PBEsol on rescaled r²SCAN geometries gives the point defect O_i in titanium disilicide [Fddd] (another low site, O next to 2 Si, 1.26 Å from the nearest ideal Si site) (remark: not checked against measurements) an energy above the r2SCAN ground-state configuration (O coordinated by 2 Si and 1 Ti, ZPE not included) of 0.09 eV.